First-principles data

YIn$_7$Ga$_{24}$O$_{48}$ [Cm] by B3LYP => formation enthalpy -1.91 eV atom⁻¹
olivine-type Mg2SiS4 [Pnma] by HSE06 => formation enthalpy -1.26 eV atom⁻¹
K2CeTe3O12 [R-3m] by r2SCAN => formation enthalpy -1.69 eV atom⁻¹
Ta3CoAl2C [Fd-3m] by r2SCAN => formation enthalpy -0.61 eV atom⁻¹
Sc$_2$MgGa$_2$ [P4/mbm] by r2SCAN => formation enthalpy -0.57 eV atom⁻¹
MnAl$_2$ [P4/mmm] by r2SCAN => formation enthalpy -0.15 eV atom⁻¹
MgPtIn [F$\bar{4}$3m] by r²SCAN+rVV10 => formation enthalpy -0.64 eV atom⁻¹
Ba$_4$Nb$_2$O$_9$ [P6$_3$/m] by r2SCAN => formation enthalpy -3.15 eV atom⁻¹